First-principles data

the reaction RuCl2(CO)3* → RuCl(CO)3* + Cl* on Ru(0001) precovered with 23.6 B per nm², 1.02 nm² cell | harmonic transition-state theory on RPBE//rev-vdW-DF2 (remark: the layer has a lower arrangement that the search missed; the saddle has no imaginary mode on a rigid slab; the search may have missed a lower arrangement of the layer; may be too fast, as any rise to the separated fragments isn't counted; further bonds break past the saddle) | log10 of the reaction probability per collision from the gas (300 °C): 0.0
*(CH3)3CNH2 → *(CH3)3CNH + *H on C6H6*-precovered Mo(110), 1.7 C6H6* nm⁻², lateral cell area: 1.75 nm² | harmonic transition-state theory on RPBE//rev-vdW-DF2 (remark: any barrier to entering the layer is left out; may be too fast, as any rise to the separated fragments isn't counted) | log10 of the reaction probability per collision from the gas (300 °C, if the layer doesn't block it): -12.5